Within GFN1-xTB (tight binding), 2H-Si0.5Ge0.5 (+2.4% equibiaxial strain in (10-10), other strain components zero) is found to have a lowest optical phonon at the zone centre (negative if imaginary) of 67.90 cm⁻¹.

Within DFT (PBEsol), rutile zinc fluoride in P42/mnm, no. 136 (+0.8% strain applied along the [100] axis) is found to have a lowest optical phonon at the zone centre (negative if imaginary) of 57.85 cm⁻¹, a mean electronic relative permittivity of 2.572 and a long-wavelength refractive index (mean over directions) of 1.604. In the lab, unstrained ZnF2 (rutile, P42/mnm) shows a refractive index of 1.497 (single crystal).

Within DFT (PBEsol), Mg5ZnO6 in Cmmm, no. 65 (under biaxial strain of +0.5% in the (001) plane) is found to have a lowest optical phonon at the zone centre (negative if imaginary) of 167.3 cm⁻¹, a mean electronic relative permittivity of 3.514 and a long-wavelength refractive index (mean over directions) of 1.875.

Within r2SCAN+D3(BJ), wurtzite gallium phosphide in P63mc, no. 186 is found to have a lowest optical phonon at the zone centre (negative if imaginary) of 79.10 cm⁻¹.

ordered Ga0.5Al0.5As0.5Sb0.5 in R3m, no. 160 (under biaxial strain of +0.8% in the (0001) plane) was studied in MACE-MPA-0 (machine-learned potential), where its lowest optical phonon at the zone centre (negative if imaginary) equals 55.14 cm⁻¹.

TaWC in P3m1, no. 156 was studied in DFT (PBEsol), where its lowest optical phonon at the zone centre (negative if imaginary) equals 139.6 cm⁻¹.

titanium disulfide (TiS2) in P-3m1, no. 164 (under biaxial strain of +1.2% in the (0001) plane) was studied in GFN1-xTB (tight binding) (remark: doubtful: it relaxed to a cell whose proportions differ from the given one's by over 8%), where its lowest optical phonon at the zone centre (negative if imaginary) equals 216.8 cm⁻¹.

Within DFT-LDA, NiCu2 in Fm-3m, no. 225 (at the lattice parameters of NiPt2) is found to have a lowest optical phonon at the zone centre (negative if imaginary) of 128.6 cm⁻¹.

manganese diboride (MnB2) in P6/mmm, no. 191 (under biaxial strain of -2.4% in the (11-20) plane) was studied in DFT (PBE) (remark: not the ground state), where its lowest optical phonon at the zone centre (negative if imaginary) equals 379.1 cm⁻¹.

Within DFT (PBE), ordered Ga0.5Al0.5Bi in P3m1, no. 156 is found to have a lowest optical phonon at the zone centre (negative if imaginary) of 28.23 cm⁻¹.

Within DFT (PBEsol), lanthanum lutetium oxide (LaLuO3) in P3m1, no. 156 (+1.5% equibiaxial strain in (0001), other strain components zero) is found to have a lowest optical phonon at the zone centre (negative if imaginary) of 95.87 cm⁻¹ and a mean electronic relative permittivity of 4.580.

SnGeO4 in Cmmm (+1.5% uniaxial strain along [010], other dimensions held) was studied in DFT (PBE), where its lowest optical phonon at the zone centre (negative if imaginary) equals 123.3 cm⁻¹.

Within MACE-MPA-0 (machine-learned potential), hexagonal close-packed aluminum is found to have a lowest optical phonon at the zone centre (negative if imaginary) of 125.6 cm⁻¹.

Within PET-MAD-S 1.6 (machine-learned potential), Y4GaN5 in R-3m, no. 166 is found to have a lowest optical phonon at the zone centre (negative if imaginary) of 60.45 cm⁻¹.

La2NiLiSb4 in P-4m2 was studied in PET-OMat-S (machine-learned potential), where its lowest optical phonon at the zone centre (negative if imaginary) equals 49.71 cm⁻¹.

CsBaClBr2 in P4/mmm, no. 123 was studied in MACE-MPA-0+D3(BJ) (machine-learned potential), where its lowest optical phonon at the zone centre (negative if imaginary) equals -37.34 cm⁻¹.